Task: estimate the r²SCAN result for a host O atom near the interface of SiO₂ on Si(110) (0.7 Å into the amorphous SiO2 from interface 1, total charge +1, reaction: H in a bond of the channel → H on the interface's O) (remark: one path at one site in one model; the reactants have a lower arrangement; only H's modes are counted; not checked against measurements).
Answer: vibrational zero-point term in the forward activation barrier for ¹H -0.090 eV, ZPE correction to the forward barrier (D) -0.064 eV, zero-point contribution to the barrier of the back reaction with hydrogen -0.176 eV, zero-point energy correction to the reverse barrier for deuterium -0.124 eV, change in reaction energy due to zero-point energy, for hydrogen 0.086 eV and ZPE(final state) − ZPE(initial state), D isotope 0.061 eV